According to r²SCAN+rVV10, an unsupported (-111) nanosheet comprising 3 cationic layers of m-HfO2 (P21/c) (H2O coverage of 4 per 44 Å² on each side) (remark: not checked against measurements) has a relative change in interlayer spacing from the bulk value for cation layers 1 and 2 (layer 1 at the surface, mean of the two faces) of -0.2 %.
According to r²SCAN+rVV10, a free-standing (100) film of 6 cation layers cut from body-centred tetragonal (P42/mnm) ZnO (Miller indices referred to a 5.5 × 5.5 × 3.3 Å cell, 2×1 surface cell, 4 H2O adsorbed per 36 Å² cell on each surface) (remark: not checked against measurements) has a relative change in interlayer spacing from the bulk value for cation layers 1 and 2 (layer 1 at the surface, mean of the two faces) of 0.8 %, a relative change in interlayer spacing from the bulk value for cation layers 2 and 3 (layer 1 at the surface, mean of the two faces) of 0.2 % and a relative change in interlayer spacing from the bulk value for cation layers 3 and 4 (layer 1 at the surface, mean of the two faces) of 0.1 %.
According to r²SCAN+rVV10, a freestanding (110)-oriented rutile GeO2 (P42/mnm) film 4 cation layers thick (2×1 slab model with a 36 Å² cross section, 2 HF added to each of its two faces) (remark: not checked against measurements) has a relative change in interlayer spacing from the bulk value for cation layers 1 and 2 (layer 1 at the surface, mean of the two faces) of 0.0 % and a relative change in interlayer spacing from the bulk value for cation layers 2 and 3 (layer 1 at the surface, mean of the two faces) of -0.1 %.
At the r²SCAN+rVV10 level, a freestanding (111)-oriented nonpolar Pbcn ZrO2 thin film with a thickness of 3 cation layers (bare slab, Miller indices for a 5.0 × 5.6 × 5.2 Å cell) (remark: this method missed its lab check; the Pbcn crystal isn't quite a minimum; it may have no barrier to the lower form; only metastable) shows a percent change in the distance between cation planes 1 and 2 with respect to the bulk (counting from the side with the higher vacuum level) of 0.3 % and a percent change in the distance between cation planes 2 and 3 with respect to the bulk (counting from the side with the higher vacuum level) of 6.2 %.
According to r²SCAN+rVV10, an unsupported (001) nanosheet comprising 6 cationic layers of m-Hf0.5Zr0.5O2 (P21/c) (alternating Hf/Zr layers, coverage of 3 H2O per 27 Å² surface cell on each side) (remark: not checked against measurements; some molecules are loosely bound and turn easily; sensitive to the arrangement of H) has a percent change in the distance between cation planes 1 and 2 with respect to the bulk (counting from the side with the higher vacuum level) of 0.9 %, a percent change in the distance between cation planes 2 and 3 with respect to the bulk (counting from the side with the higher vacuum level) of -0.1 %, a percent change in the distance between cation planes 3 and 4 with respect to the bulk (counting from the side with the higher vacuum level) of -0.2 %, a percent change in the distance between cation planes 4 and 5 with respect to the bulk (counting from the side with the higher vacuum level) of -0.9 % and a percent change in the distance between cation planes 5 and 6 with respect to the bulk (counting from the side with the higher vacuum level) of -1.5 %.
According to r²SCAN+rVV10, a free-standing brookite TiO2(210) slab with 4 cation layers (reference cell for hkl: 9.2 × 5.4 × 5.1 Å, adsorbate loading per face: 4 H2O per 73 Å²) (remark: not checked against measurements; sensitive to the arrangement of H) has a percent change in the distance between cation planes 1 and 2 with respect to the bulk (counting from the side with the higher vacuum level) of 0.2 %, a percent change in the distance between cation planes 2 and 3 with respect to the bulk (counting from the side with the higher vacuum level) of -0.2 % and a percent change in the distance between cation planes 3 and 4 with respect to the bulk (counting from the side with the higher vacuum level) of 0.1 %.